Calculations on an O atom (bonded to 2 Ga and 1 Zn; 3.98 Å from the defect) at interstitial H (charge +1; as a hydroxyl; nearest metals In at 2.4 Å, In at 2.5 Å, In at 2.6 Å, Ga at 3.1 Å and In at 3.1 Å) in In-Ga-Zn oxide (amorphous, 3:1:1 metal atomic ratio) with r²SCAN (remark: not checked against measurements; a learned potential made the glass; without the cell's charged background, about 0.2 eV higher per unit of positive charge; with the core hole its sign may differ) yield an O 1s XPS binding energy shift (initial-state approximation) referenced to the mean of all O sites in the defect-free film of 0.34 eV and a change in the atom's initial-state O 1s binding energy on introducing the defect of 0.02 eV.

With PBE0-D3(BJ)//ωB97X-D3(BJ), we obtain for the gas-phase protolysis MoH2Cp2 + HI → MoHCp2I + H2 (remark: the same calculation in ωB97M-V missed its lab check on transition metals' reaction enthalpies) an enthalpy change from reactants to products at 298 K of -76.3 kJ/mol.

With RPBE on r²SCAN+rVV10 geometries, we obtain for one Sb atom on free-standing monolayer 1H-MoSe2 with two neighbouring empty Se columns (remark: the same calculation in r2SCAN+rVV10 missed its lab check) an E_sheet + E_free atom − E_sheet+atom at the most stable site of 2.64 eV, a ΔETS for atom permeation, referenced to the gas-phase atom of -0.88 eV, a ΔE_min (ref. adatom on pristine sheet) of -2.72 eV and an energy difference between the penetration transition state and an adatom on the pristine sheet, positive if the transition state is higher of -0.95 eV.

With r²SCAN-D4//ωB97X-D3(BJ), we obtain for the gas-phase dissociative electron attachment e⁻ + MoCl(CO)4 → MoCl(CO)3⁻ + CO (remark: not checked against measurements) a thermodynamic threshold energy at 0 K of -2.34 eV.

With GGA-PBEsol, we obtain for layered hexagonal (held flat) AlN with Si on 18.8% of the cation sites and compensating vacancies on 6.25% of the cation sites (stress-free, one quasi-random Al36Si9N48 cell) (remark: not checked against measurements) an a of 3.252 Å and a c of 4.156 Å.

Calculations on the SiH3OC(CH3)(CHC(CH3)(O)) surface species on Cu(111) with optB88-vdW//rev-vdW-DF2 (remark: the same calculation in rev-vdW-DF2 missed its lab check on binding energies; a lower, chelated state may have been missed; some starts fell apart, so it may be short-lived) yield a G_ads (harmonic), 10 Pa, 200 °C of 0.55 eV, a G_ads (harmonic), 10 Pa, 300 °C of 0.82 eV and a G_ads (harmonic), 10 Pa, 400 °C of 1.09 eV.

With rev-vdW-DF2//r²SCAN+rVV10, we obtain for a full inhibitor layer of butyl(dimethylamino)dimethylsilane (bound by SiMe2(nBu)(NMe2) → SiC8H20N* + ½ H2) on Mo(110) (clean surface) (1.54 nm² supercell, coverage of 2.0 molecules/nm²) (remark: r2SCAN+rVV10 missed its lab check on layers' densities and losses) a layer-averaged reaction energy per molecule of -1.32 eV and a reaction energy of re-inserting the least stable molecule into the layer of -0.79 eV.

With HSE06 ΔSCF on r²SCAN+rVV10 geometries, we obtain for a C atom (bonded to 2 C and S) of intact adsorbed PhSH on surface-hydroxylated m-HfO2(-111) (2.3 OH_t and 2.3 OH_br per nm²) (at a coverage of 0.76/nm²) (remark: not checked against measurements) a core-level C 1s binding-energy shift (relative to C bonded to 2 C and S in gaseous PhSH) of -0.74 eV.